Calculated properties

- RuW₈ (I4/mmm), (110) face, film thickness 13.3 Å: r2SCAN+SOC (remark: doubtful: it includes the strain energy of another functional's geometry) surface energy 3.57 J/m2
- GaYGe (P3m1), (112̄0) face, film thickness 6.2 Å: DFT-LDA (remark: doubtful: it includes the strain energy of another functional's geometry) surface energy 1.27 J/m2